Computed values

Calculations on NbVC₂ in R3̄m, rhombohedral with derived from VASP (r2SCAN) and from the RPA on formation and cohesion (on r2SCAN's orbitals) yield an absolute difference between the RPA and DFT formation energies of 0.01 eV atom⁻¹.

Calculations on CaPt₂Si in Cmcm, orthorhombic with derived from our DFT code (r2SCAN) and from the RPA on formation and cohesion (on r2SCAN's orbitals) yield an absolute difference between the RPA and DFT formation energies of 0.11 eV atom⁻¹.

Calculations on TaIrSi in Pnma, orthorhombic with derived from VASP (r2SCAN) and from the RPA on formation and cohesion (on r2SCAN's orbitals) yield an absolute difference between the RPA and DFT formation energies of 0.06 eV atom⁻¹.

With derived from VASP (r2SCAN) and from the RPA on formation and cohesion (on r2SCAN's orbitals), we obtain for YIrC₂ in Amm2, orthorhombic an absolute difference between the RPA and DFT formation energies of 0.05 eV atom⁻¹.

Calculations on antiperovskite La₃AlC with derived from VASP (SCAN) and from the RPA on formation and cohesion (on r2SCAN's orbitals) yield an absolute difference between the RPA and DFT formation energies of 0.08 eV atom⁻¹.

With derived from VASP (r2SCAN) and from the RPA on formation and cohesion (on r2SCAN's orbitals), we obtain for Ir(NO₂)₃ in R3, rhombohedral an absolute difference between the RPA and DFT formation energies of 0.15 eV atom⁻¹.

With derived from our DFT code (r2SCAN) and from the RPA on formation and cohesion (on r2SCAN's orbitals), we obtain for spinel zinc aluminum selenide an absolute difference between the RPA and DFT formation energies of 0.09 eV atom⁻¹.

With derived from our DFT code (r2SCAN) and from the RPA on formation and cohesion (on r2SCAN's orbitals), we obtain for monoclinic LiVO3 in C2/c an absolute difference between the RPA and DFT formation energies of 0.14 eV atom⁻¹.

With derived from our DFT code (r2SCAN) and from the RPA on formation and cohesion (on r2SCAN's orbitals), we obtain for NiIn2 in Fm-3m an absolute difference between the RPA and DFT formation energies of 0.03 eV atom⁻¹.

Calculations on Ti₅Fe₃C in P4/mmm, tetragonal with derived from our DFT code (PBEsol) and from the RPA on formation and cohesion (on r2SCAN's orbitals) yield an absolute difference between the RPA and DFT formation energies of 0.06 eV atom⁻¹.

Calculations on TaVO₃F₄ in Pm, monoclinic with derived from our DFT code (r2SCAN) and from the RPA on formation and cohesion (on r2SCAN's orbitals) yield an absolute difference between the RPA and DFT formation energies of 0.21 eV atom⁻¹.